According to r2SCAN+rVV10, TlPbTeI (Cmc21) has a magnetic moment of 0.0 μB/atom.
At the r2SCAN+rVV10 level, EuSnCl4 (P4/mmm) (remark: the magnetic order is undecided) shows a magnetic moment of 1.2 μB/atom.
According to DFT-r2SCAN, AlB2-type CaSi2 (P6/mmm) has a magnetic moment of 0.0 μB/atom.
According to DFT-r2SCAN, Ir3Pd3Pt4H2 (R-3m) has a magnetic moment of 0.0 μB/atom.